Simulation summary

* cubic CTa (Fm-3m), vanadium replacing Ta: optB86b-vdW on r2SCAN geometries V magnetic moment 0 μ_B
* hexagonal AlNTi2 (P63/mmc), vanadium in an interstitial position: r2SCAN meta-GGA V magnetic moment 1.80 μ_B, relaxation volume ΔV_rel 12.8 Å^3, nearest V–Al separation 2.31 angstrom, nearest V–Ti separation 2.54 angstrom
* hexagonal NbSi2 (P6222), vanadium diffusing interstitially: r2SCAN meta-GGA μ(V) at the transition state 0.66 μ_B, V_rel (saddle point) 17.9 Å^3, shortest V–Si separation in the transition-state geometry 2.28 angstrom, shortest V–Nb separation in the transition-state geometry 2.43 angstrom